First-principles data

HSE06 predicts that a Si vacancy near the SiO<sub>2</sub>/Si<sub>0.75</sub>Ge<sub>0.25</sub>(001) interface (Si<sub>0.75</sub>Ge<sub>0.25</sub> strained to Si) (in the Si<sub>0.75</sub>Ge<sub>0.25</sub>, 0.9 Å away from interface 1, site bonded to 2 oxygen and 2 silicon atoms) (remark: one site in one model; shallow levels aren't counted; the defect moves or rebonds away from this site; includes a wider rearrangement of the stack) has a thermodynamically stable charge state for E<sub>F</sub> at the Si<sub>0.75</sub>Ge<sub>0.25</sub> valence band maximum of 0.00 e and a most stable defect charge when the Fermi energy is at the bottom of the Si<sub>0.75</sub>Ge<sub>0.25</sub> conduction band of -1 e.